With PBE, for the best-conducting or the mean polarisation, we obtain for Hg3Ge (R-3m) (wavelength: 633, thickness: 10) a first plasmon energy Ep (best-conducting or mean polarisation) of 9.05 eV. Calculations on YThP2 (R-3m) with r2SCAN, for the best-conducting or the mean polarisation yield a first plasmon energy Ep (best-conducting or mean polarisation) of 1.43 eV. Calculations on Mg2HgGa (Fm-3m) (wavelength: 800, thickness: 10) with PBEsol, for the best-conducting or the mean polarisation yield a first plasmon energy Ep (best-conducting or mean polarisation) of 11.10 eV. Calculations on Li3Pd3InGe5 (Pbam) (wavelength: 800, thickness: 10) with r2SCAN, for the best-conducting or the mean polarisation (remark: above a zero of ε1 at 0.62 eV that is too damped to count) yield a first plasmon energy Ep (best-conducting or mean polarisation) of 15.86 eV. With r2SCAN, for the best-conducting or the mean polarisation, we obtain for LiSb2 (P4/mmm) a first plasmon energy Ep (best-conducting or mean polarisation) of 4.51 eV. With r2SCAN, for the best-conducting or the mean polarisation, we obtain for ScZr2S4 (P2/m) a first plasmon energy Ep (best-conducting or mean polarisation) of 20.09 eV. With r2SCAN+rVV10, for the best-conducting or the mean polarisation, we obtain for Na2SnBi (P4/mmm) a first plasmon energy Ep (best-conducting or mean polarisation) of 3.58 eV. Calculations on YCu (Pm-3m) (wavelength: 555, thickness: 10) with PBEsol, for the best-conducting or the mean polarisation (remark: above a zero of ε1 at 2.55 eV that is too damped to count) yield a first plasmon energy Ep (best-conducting or mean polarisation) of 10.06 eV. With r2SCAN, for the best-conducting or the mean polarisation, we obtain for RbMoO3 (Pm-3m) a first plasmon energy Ep (best-conducting or mean polarisation) of 2.04 eV. With r2SCAN+rVV10, for the best-conducting or the mean polarisation, we obtain for trigonal BaSi2 (P-3m1) (remark: above a zero of ε1 at 0.98 eV that is too damped to count) a first plasmon energy Ep (best-conducting or mean polarisation) of 11.77 eV. Calculations on B2 TiFe with r2SCAN, for the best-conducting or the mean polarisation yield a first plasmon energy Ep (best-conducting or mean polarisation) of 10.30 eV. Calculations on KNa2Li2Bi4 (P4/mmm) with r2SCAN+rVV10, for the best-conducting or the mean polarisation yield a first plasmon energy Ep (best-conducting or mean polarisation) of 10.69 eV. Calculations on SrAc2Te3 (Immm) with r2SCAN+rVV10, for the best-conducting or the mean polarisation yield a first plasmon energy Ep (best-conducting or mean polarisation) of 1.80 eV. With r2SCAN+rVV10, for the best-conducting or the mean polarisation, we obtain for PtPoI (P4_2/mmc) a first plasmon energy Ep (best-conducting or mean polarisation) of 17.57 eV. With r2SCAN+rVV10, for the best-conducting or the mean polarisation, we obtain for Hg2CdSe (P4/mmm) a first plasmon energy Ep (best-conducting or mean polarisation) of 10.76 eV. Calculations on O3-sodium titanium disulfide (R-3m) with r2SCAN, for the best-conducting or the mean polarisation (remark: above a zero of ε1 at 0.20 eV that is too damped to count) yield a first plasmon energy Ep (best-conducting or mean polarisation) of 1.37 eV. With PBEsol, for the best-conducting or the mean polarisation, we obtain for ZrNb3Sn2C2 (P3m1) (wavelength: 450, thickness: 10) a first plasmon energy Ep (best-conducting or mean polarisation) of 17.80 eV. With PBE, for the best-conducting or the mean polarisation, we obtain for Li2MgSn2 (I4/mmm) (wavelength: 300, thickness: 10) a first plasmon energy Ep (best-conducting or mean polarisation) of 12.68 eV. With r2SCAN, for the best-conducting or the mean polarisation, we obtain for CaBe2Ge2-type ThNi2P2 (remark: above a zero of ε1 at 1.07 eV that is too damped to count) a first plasmon energy Ep (best-conducting or mean polarisation) of 17.89 eV. Calculations on LiAuSn (P6_3/mmc) with r2SCAN, for the best-conducting or the mean polarisation yield a first plasmon energy Ep (best-conducting or mean polarisation) of 10.26 eV. Calculations on Nb5Se4 (I4/m) with r2SCAN, for the best-conducting or the mean polarisation yield a first plasmon energy Ep (best-conducting or mean polarisation) of 21.89 eV. With r2SCAN+rVV10, for the best-conducting or the mean polarisation, we obtain for Na2Cu2S2Br (R-3m) a first plasmon energy Ep (best-conducting or mean polarisation) of 1.55 eV. Calculations on Mg2Pt3CuBi3 (P3m1) with r2SCAN+rVV10, for the best-conducting or the mean polarisation (remark: above a zero of ε1 at 2.07 eV that is too damped to count) yield a first plasmon energy Ep (best-conducting or mean polarisation) of 14.07 eV. Calculations on WI2F6 (Fmm2) with r2SCAN, for the best-conducting or the mean polarisation (remark: above a zero of ε1 at 1.95 eV that is too damped to count) yield a first plasmon energy Ep (best-conducting or mean polarisation) of 4.64 eV. Calculations on Zr2PtGa2 (P4/mbm) with r2SCAN, for the best-conducting or the mean polarisation yield a first plasmon energy Ep (best-conducting or mean polarisation) of 15.09 eV. With r2SCAN+rVV10, for the best-conducting or the mean polarisation, we obtain for SrInSn2 (I4/mcm) a first plasmon energy Ep (best-conducting or mean polarisation) of 12.24 eV. With r2SCAN, for the best-conducting or the mean polarisation, we obtain for MgBi (P4/nmm) a first plasmon energy Ep (best-conducting or mean polarisation) of 13.11 eV. Calculations on BaMg4Si2 (P4_2/mnm) with r2SCAN+rVV10, for the best-conducting or the mean polarisation (remark: above a zero of ε1 at 0.93 eV that is too damped to count) yield a first plasmon energy Ep (best-conducting or mean polarisation) of 11.88 eV. Calculations on AuCu3-type LuPt3 with r2SCAN, for the best-conducting or the mean polarisation (remark: above a zero of ε1 at 0.91 eV that is too damped to count) yield a first plasmon energy Ep (best-conducting or mean polarisation) of 13.75 eV. With r2SCAN, for the best-conducting or the mean polarisation, we obtain for SrCu2As2 (I4/mmm) a first plasmon energy Ep (best-conducting or mean polarisation) of 14.63 eV. Calculations on Sc3Cd3CN (P3m1) with r2SCAN+rVV10, for the best-conducting or the mean polarisation (remark: above a zero of ε1 at 7.79 eV that is too damped to count) yield a first plasmon energy Ep (best-conducting or mean polarisation) of 11.62 eV. Calculations on NaCaTa2O6 (Cmmm) with r2SCAN+rVV10, for the best-conducting or the mean polarisation yield a first plasmon energy Ep (best-conducting or mean polarisation) of 2.17 eV.